Task: estimate the PET-OMat-S (machine-learned potential) result for HfTi₂Ta₂N₅ (space group R-3m).
Answer: compression modulus 281 GPa

Q: What does GGA-PBEsol give for La₂Ni₂SnSiAs₂ (space group P4mm)?
A: The compression modulus is 79 GPa.

Task: estimate the r²SCAN result for RbInBiH (space group P3m1).
Answer: compression modulus 21 GPa

Q: What does SevenNet-0 (machine-learned potential) give for ErPdO2 (space group R-3m)?
A: The compression modulus is 117 GPa.

Task: estimate the r²SCAN result for Zr₃TiC₂Ga₂ (space group P3m1).
Answer: compression modulus 137 GPa

Q: What does PET-OMAD-S (machine-learned potential) give for Hf5C3P2 (space group R-3m)?
A: The compression modulus is 193 GPa.

Task: estimate the GGA-PBEsol result for Tl4CdHgSi2Se8 (space group P-42m).
Answer: compression modulus 31 GPa

Q: What does MACE-MPA-0 (machine-learned potential) give for FePtZnCu (space group I-4m2)?
A: The compression modulus is 165 GPa.